SiPF in P3m1 by r²SCAN+rVV10 -> electron density-of-states effective mass 3.3 m₀, conduction-band effective DOS at 300 K 1.5e+20 per cm³, energy separation between the two lowest conduction bands 0.80 eV, effective mass (holes) 1.2 m₀, valence band DOS mass 2.3 m₀, effective DOS Nv (T = 300 K) 9e+19 per cm³
C₄H₁₆B₁₀ in No. 15 by r²SCAN+rVV10 -> electron density-of-states effective mass 1.3 m₀, conduction-band effective DOS at 300 K 3.9e+19 per cm³, energy separation between the two lowest conduction bands 0.32 eV, effective mass (holes) 13 m₀, valence band DOS mass 11 m₀, effective DOS Nv (T = 300 K) 8.7e+20 per cm³
Tl2Sc2US6 in C2/m by r²SCAN+rVV10 -> electron density-of-states effective mass 4.9 m₀, conduction-band effective DOS at 300 K 2.7e+20 per cm³, energy of the next same-spin conduction band above the lowest conduction band 0.23 eV, effective mass (holes) 11 m₀, valence band DOS mass 9.8 m₀, effective DOS Nv (T = 300 K) 7.7e+20 per cm³
orthorhombic BWO in No. 29 by DFT-r2SCAN -> electron density-of-states effective mass 3.4 m₀, conduction-band effective DOS at 300 K 1.6e+20 per cm³, energy separation between the two lowest conduction bands 0.01 eV, effective mass (holes) 4.3 m₀, valence band DOS mass 5.2 m₀, effective DOS Nv (T = 300 K) 3e+20 per cm³